- β-cristobalite SiO2 in I-42d, Be substituting for Si, 1 in 16: DFT-r2SCAN net spin moment of the cell 2 μB, largest spin moment on one atom 0.382 μB
- LaCoN3 in P-1, neutral Co vacancy, 30-atom cell: DFT-PBEsol net spin moment of the cell 1 μB, largest spin moment on one atom 0.779 μB
- As3Ga2In in Pmm2, no. 25, Fe atom occupying a Ga lattice site (Fe_Ga) (site 1 of 3), 1/8 substitution: DFT-PBEsol (remark: doubtful: the moment doesn't fit the electron count, so bands are partly filled on this k-mesh) net spin moment of the cell 3.766 μB, largest spin moment on one atom 2.887 μB
- wurtz-stannite Ag2CdS4Si, Nb atom occupying a Cd lattice site (Nb_Cd), 1/4 substitution: DFT (LDA) net spin moment of the cell 0.993 μB, largest spin moment on one atom 0.724 μB
- NiIn2GeO6 in R3, Al substituting for Ge, 1 in 4: DFT-r2SCAN net spin moment of the cell 7 μB, largest spin moment on one atom 1.671 μB
- BaSe2Zn in P42/m, no. 84, In atom occupying a Zn lattice site (In_Zn), 1/8 substitution: DFT-PBEsol (remark: doubtful: the moment doesn't fit the electron count, so bands are partly filled on this k-mesh) net spin moment of the cell 0.750 μB, largest spin moment on one atom 0.133 μB
- Mo4SSe4Te3 in Cm, no. 8, neutral Mo-on-Se antisite defect (Mo_Se) (site 4 of 4), calculated in a cell of 24 atoms: rVV10 net spin moment of the cell 2 μB, largest spin moment on one atom 1.544 μB
- tetragonal magnesium orthotitanate, vanadium atom occupying a Mg lattice site (6-fold site), 1/8 substitution: DFT-PBEsol net spin moment of the cell 3 μB, largest spin moment on one atom 1.767 μB
- Cu6TaTe8V in P-4m2, no. 115, neutral Ta-on-Te antisite defect (Ta_Te) (next to 3 Cu and 1 Ta), calculated in a cell of 32 atoms: DFT-PBEsol net spin moment of the cell 1 μB, largest spin moment on one atom 0.452 μB
- paramontroseite vanadium dioxide in Pnma, no. 62, Mn atom occupying a vanadium lattice site (Mn_V), doped with 12.5% manganese: DFT-HSE06 net spin moment of the cell 10 μB, largest spin moment on one atom 3.089 μB
- Cd6MgSe8Zn in P-42m, no. 111, neutral missing Cd atom (V_Cd) (site 2 of 3), calculated in a cell of 32 atoms: TM (remark: doubtful: the moment doesn't fit the electron count, so bands are partly filled on this k-mesh) net spin moment of the cell 1.343 μB, largest spin moment on one atom 0.190 μB
- FInO3Se in P21/m, no. 11, As atom occupying an O lattice site (As_O) (2-fold site), 1/12 substitution: PBEsol+D3 net spin moment of the cell 1 μB, largest spin moment on one atom 0.316 μB
- ZnTe in F-43m, Si substituting for Te, 1 in 16: DFT-r2SCAN (remark: doubtful: the moment doesn't fit the electron count, so bands are partly filled on this k-mesh) net spin moment of the cell 0.889 μB, largest spin moment on one atom 0.174 μB
- iron(III) oxide (Fe2O3) in R-3c, no. 167, Ni atom occupying a Fe lattice site (Ni_Fe), 1/16 substitution: DFT-HSE06 net spin moment of the cell 60 μB, largest spin moment on one atom 4.171 μB
- sanmartinite (zinc tungstate), Sb atom occupying a Zn lattice site (Sb_Zn), 1/4 substitution: DFT-PBEsol net spin moment of the cell 0.969 μB, largest spin moment on one atom 0.142 μB
- Ca2MgO3 in P-3m1, no. 164, Ga atom occupying a Mg lattice site (Ga_Mg), 1/4 substitution: DFT-PBEsol (remark: doubtful) net spin moment of the cell 0.125 μB, largest spin moment on one atom 0.037 μB
- CsF4Mn in P4/n, no. 85, neutral missing Mn atom (V_Mn), calculated in a cell of 24 atoms: DFT-r2SCAN net spin moment of the cell 11 μB, largest spin moment on one atom 3.333 μB
- layered hexagonal MgMoN2, La atom occupying a Mo lattice site (La_Mo), 1/8 substitution: r2SCAN-L (remark: doubtful) net spin moment of the cell 0.905 μB
- O4SbV in I41md, no. 109, neutral vanadium-on-Sb antisite defect, calculated in a cell of 24 atoms: DFT-r2SCAN net spin moment of the cell 8 μB, largest spin moment on one atom 1.551 μB
- CaGa4O7 in C2/c, no. 15, C atom occupying an O lattice site (C_O) (site 2 of 4), doped with 7.14% carbon: mBEEF net spin moment of the cell 2 μB, largest spin moment on one atom 0.850 μB
- ilmenite-type magnesium metatitanate, Au atom occupying a Ti lattice site (Au_Ti), 1/14 substitution: DFT-r2SCAN net spin moment of the cell 1 μB, largest spin moment on one atom 0.423 μB
- BiCu2K4Sb in Amm2, no. 38, Se atom occupying a Sb lattice site (Se_Sb), 1/4 substitution: DFT-r2SCAN (remark: doubtful) net spin moment of the cell 0.496 μB, largest spin moment on one atom 0.015 μB
- InNa3O8P2 in C2/m, no. 12, Si atom occupying a P lattice site (Si_P), 1/8 substitution: r2SCAN+D3(BJ)-ATM net spin moment of the cell 1 μB, largest spin moment on one atom 0.583 μB
- KZnSb in P-6m2, Li substituting for Zn, 1 in 8: r2SCAN+D3(BJ) (remark: doubtful) net spin moment of the cell 0.317 μB, largest spin moment on one atom 0.038 μB